{"formula": "CF3COOH on an initially clean (010) face of NiSi, orthorhombic Pnma cell, shortest axis b", "case": "coverage 0.89 per nm², reacted: split into OH (on Si) and C2OF3 (on Ni and Si), 1 C-O bond opened", "xc": "rev-vdW-DF2", "remark": "not checked against measurements; the thin slab distorts; the surface is metastable, as it has a lower form; other products may be lower", "reactive adsorption energy relative to the gas-phase molecule (negative = exothermic) [eV]": -2.95}
{"formula": "acetic acid adsorbed on hydroxylated wurtzite ZnO(10-10), with 3.0 terminal OH, 3.0 bridging OH and 3.0 H2O per nm²", "case": "coverage 0.75 per nm², reacted: split into C2H3O2 (on Zn) and H (on O), 1 O-H bond opened", "xc": "HSE06-D3//r2SCAN+rVV10", "remark": "not checked against measurements; other products may be lower", "reactive adsorption energy relative to the gas-phase molecule (negative = exothermic) [eV]": -1.08}
{"formula": "NF3 adsorbed on bare anatase TiO2(101)", "case": "coverage 0.86 per nm², reacted: split into NO (with O from the surface, unbound) and 3 × F (on Ti), 3 F-N bonds opened", "xc": "rev-vdW-DF2//r2SCAN+rVV10", "remark": "not checked against measurements; other products may be lower", "reactive adsorption energy relative to the gas-phase molecule (negative = exothermic) [eV]": -4.37}
{"formula": "F2 on clean C54-TiSi2(001)", "case": "coverage 0.64 per nm², reacted: split into 2 × F (on Ti), 1 F-F bond opened", "xc": "r2SCAN+rVV10", "remark": "not checked against measurements; the thin slab distorts; the surface is metastable, as it has a lower form", "reactive adsorption energy relative to the gas-phase molecule (negative = exothermic) [eV]": -9.69}